We ran PBE on a thin (100)-oriented layer of Al6Co (roughly 9 Å in thickness, a {310} face of the cubic parent, outermost aluminum substituted with ruthenium) and found that its mean distance to the closest neighbouring atom is 2.478 Å, its geometric thickness (center to center of the outermost atoms) is 6.420 Å and its nearest-neighbor distance between a substituted site and the rest of the film is 2.414 Å.
We ran PBE+D3(BJ) on a freestanding sheet of CdI2-type platinum diselenide (2-layer) and found that its mean distance to the closest neighbouring atom is 2.518 Å, its geometric thickness (center to center of the outermost atoms) is 7.596 Å and its avg. interlayer spacing is 4.973 Å.
When the (001) face of In2Ca3As4 (Pnnm) (t_film = 8.7 Å) is calculated with PBEsol, the mean distance to the closest neighbouring atom is 2.727 Å, the extent of the slab's atomic coordinates along the surface normal is 7.055 Å and the minimum distance between any two atoms is 2.601 Å.
We ran PBEsol on the (100) surface of rutile TiO2 (P42/mnm) (6.9 Å film) and found that its mean distance to the closest neighbouring atom is 1.864 Å, its extent of the slab's atomic coordinates along the surface normal is 6.445 Å and its minimum distance between any two atoms is 1.837 Å.
We ran PBE on the (101) surface of Ta2Co (I4/mcm) (7.7 Å film) and found that its mean distance to the closest neighbouring atom is 2.495 Å, its extent of the slab's atomic coordinates along the surface normal is 6.160 Å and its minimum distance between any two atoms is 2.411 Å.
When the (110) surface of L10 NiZn (P4/mmm) (7.7 Å film) is calculated with PBE, the mean distance to the closest neighbouring atom is 2.486 Å, the extent of the slab's atomic coordinates along the surface normal is 5.959 Å and the minimum distance between any two atoms is 2.444 Å.
When the (11-20) surface of Cs2O (R-3m) (6.4 Å film) is calculated with PBE, the mean distance to the closest neighbouring atom is 2.647 Å and the extent of the slab's atomic coordinates along the surface normal is 4.474 Å.
We ran PBE on the (11-20) face of TaHfN2 (P-6m2) (t_film = 7.6 Å) and found that its mean distance to the closest neighbouring atom is 2.121 Å, its extent of the slab's atomic coordinates along the surface normal is 6.080 Å and its minimum distance between any two atoms is 2.016 Å.